DFT results

A Ga atom occupying an Al lattice site in Co-Cu-Al compound Co₂Cu₂Al in R-3m, no. 166 (1 in 7) was studied in r²SCAN, where its degree of spin polarisation around EF equals -46.26 % and its largest local spin magnetic moment μ_spin equals 1.717 Bohr magnetons.

ordered Hg₀.₂₅Zn₀.₇₅S₀.₂₅Se₀.₇₅ (010) in Cm, no. 8 (10.0 Å film) was studied in LDA, where its theoretical lowest direct band-gap energy E_dir equals 1.225 eV.

Within r²SCAN, magnesium manganese sulfide (Mg₅MnS₆) in C2/m, no. 12 is found to have a largest local spin magnetic moment μ_spin of 4.504 Bohr magnetons.

Within TASK, Li substituting for Pt in half-Heusler TiPtGe in F-43m (1 in 8) is found to have a total magnetization of the cell of 1 Bohr magnetons and a largest local spin magnetic moment μ_spin of 0.141 Bohr magnetons.

Within r²SCAN, the Ca-Mg-Zn compound CaMg₃Zn in P2₁/m, no. 11 is found to have a minimum atomic pair distance r_min of 2.766 Å.

A neutral N monovacancy (site 2 of 8) in ordered In₀.₁₂₅Ga₀.₅Al₀.₃₇₅N in Cm, no. 8 (32-atom cell) was studied in r2SCANh (remark: doubtful: the run may have ended in a false, metastable or unconverged electronic or spin state), where its theoretical maximum gap around the Fermi energy equals 2.334 eV, its theoretical energy gap between occupied and unoccupied states equals 0.000 eV, its total magnetization of the cell equals 0.500 Bohr magnetons and its largest local spin magnetic moment μ_spin equals 0.067 Bohr magnetons.

Within BEEF-vdW, a Zn atom occupying a Ge lattice site in vanadium iridium germanide (V₆IrGe) in Pm-3, no. 200 (1 in 4) is found to have an energy of substitution of 1.11 eV.

The (010) surface of PtPdTe2Se2 in P21/c (16.3 Å film) was studied in PBEsol, where its workfunction equals 4.88 eV.

Within PBEsol, a Cd atom occupying a Nb lattice site in wolframite InNbO₄ (1 in 4) is found to have a total magnetization of the cell of 3 Bohr magnetons and a largest local spin magnetic moment μ_spin of 0.492 Bohr magnetons.

Within r²SCAN, hafnium chromium zinc nitride (Hf₅Cr₃Zn₄N₄) in Cm, no. 8 is found to have a net magnetic moment μ of 0.46 μ_B/atom.

Within PBEsol, a (0001)-oriented film of Rh-Ni compound Rh₂Ni₃ (about 10 Å thick ({111} on the underlying cubic axes)) is found to have an a-axis lattice constant of 2.587 Å, an average nearest-neighbor distance of 2.544 Å and a geometric thickness (center to center of the outermost atoms) of 8.287 Å.

the Ca-Mg-Y compound Ca₂Mg₃Y in P4/mmm, no. 123 was studied in HSE06 (remark: doubtful: it includes the strain energy of another functional's geometry), where its formation energy per atom equals -0.09 eV/atom.

Within HSE06, the (010) surface of Ca-Ni-Sn compound Ca₃Ni₂Sn₄ in C2/m, no. 12 (6.8 Å film) is found to have a theoretical bandgap of 0.00 eV.

the Ta-Nb-W-Mo compound TaNb₅W₄Mo₂ in I4mm, no. 107 was studied in r²SCAN, where its density equals 12.98 g/cm^3, its average nearest-neighbor distance equals 2.788 Å, its a-axis lattice constant equals 4.557 Å, its cell length c equals 19.38 Å, its mean interatomic distance between tantalum and its 8 nearest neighbouring atoms equals 2.794 Å and its mean interatomic distance between niobium and its 8 nearest neighbouring atoms equals 2.793 Å.

A neutral In monovacancy (site 5 of 7) in AsIn₇P₃Sb₃ in Cm, no. 8 (42-atom cell) was studied in r²SCAN, where its mean outward relaxation of the nearest neighbours around the defect equals -0.481 Å and its maximum host-atom displacement equals 0.518 Å.

corundum-type In₂O₃ (11-20) in R-3c, no. 167 (11.0 Å film) was studied in TASK, where its VBM depth below vacuum equals 6.64 eV. As measured, In2O3 (Ia-3) has an ionisation energy of 8.15 eV.

Within HISS, the (001) surface of titanium aluminum antimonide (Ti₈AlSb₂) in C2/m, no. 12 (12.7 Å film) is found to have a workfunction of 3.88 eV.

The (11-20) surface of Ge2Si7C in R3m (3.7 Å film) was studied in HSE06 (remark: doubtful), where its theoretical lowest direct band-gap energy E_dir equals 0.571 eV.

A Mg atom occupying an In lattice site (next to 6 Cu) in Co-Cu-In compound CoCuIn₂ in P6/mmm, no. 191 (1 in 18) was studied in r²SCAN, where its energy of substitution equals -0.12 eV.

titanium vanadium niobium oxide (TiV₂NbO₈) in Pm, no. 6 was studied in PBEsol, where its net magnetic moment μ equals 0.24 μ_B/atom.

the Fe-Ni-Ga compound Fe₄NiGa₂ in R-3m, no. 166 was studied in r2SCAN+rVV10, where its mean density of states in a window of roughly ±0.4 eV centred on EF equals 0.554 states/eV per atom, its degree of spin polarisation around EF equals -30.13 % and its largest local spin magnetic moment μ_spin equals 2.677 Bohr magnetons.

Within MACE-MPA-0 (machine-learned potential), a neutral Sc monovacancy in Sc-Cu compound ScCu₅ in F-43m, no. 216 (48-atom cell, Cu-rich) is found to have an E_form of 1.94 eV.

Within HSE06, Sc5GeS5 in C2/m is found to have a theoretical bandgap of 0.00 eV.

Within r²SCAN, the (110) surface of Nb-Mn-Ir-Al compound NbMnIrAl in F-43m, no. 216 (6.4 Å film) (remark: doubtful) is found to have a surface energy per unit area of 1.89 J m-2.

A Ge atom occupying an Al lattice site (next to 1 Ni and 7 Ru) in Ru-Ni-Al compound Ru₆NiAl₇ in R-3, no. 148 (1 in 14) was studied in HSE06, where its energy of substitution equals 0.34 eV.

the Ba-Ga compound Ba₃Ga₂ in P4/mbm, no. 127 was studied in LDA, where its mean density of states in a window of roughly ±0.4 eV centred on EF equals 1.199 states/eV per atom.

lanthanum bismuth scandium oxide (LaBi₂Sc₃O₉) in Cm, no. 8 was studied in mBJ (remark: doubtful), where its effective mass of electrons equals 1.47 m₀.

At₄Ta in C2/m, no. 12 was studied in r2SCAN+rVV10 (remark: doubtful: it includes the strain energy of another functional's geometry), where its formation energy per atom equals -0.55 eV/atom.

Within SOGGA, a neutral Ir monovacancy (next to 2 Ga and 10 Ir) in Ir-Ga compound Ir₂Ga in P2/m, no. 10 (24-atom cell, Ga-rich) (remark: doubtful: it includes the strain energy of another functional's geometry) is found to have an E_form of 1.83 eV.

Within r2SCAN+D3(BJ), a 2D slab of ordered Hf₀.₅Ti₀.₅Se₁.₇₅Te₀.₂₅ in Pm, no. 6 (1 layer) is found to have a cleaving energy of 0.37 J m-2.

An Al atom occupying an As lattice site in AsCTi₂ in P6₃/mmc, no. 194 (25% Al) was studied in r²SCAN, where its a-axis lattice constant equals 3.161 Å, its cell length c equals 12.42 Å, its doped-site bond distance d_avg, averaged over the 6 nearest neighbours equals 2.901 Å and its lattice volume change on a per-atom basis equals 1.371 %.

Within PBEsol, neutral interstitial Cu in gold copper indium antimonide (Au₇CuIn₂Sb₂) in C2/m, no. 12 (24-atom cell) (remark: doubtful: the cells may differ in a second way, such as a distortion that only some of them made, so their differences needn't come from the stated change) is found to have a maximum host-atom displacement of 1.442 Å.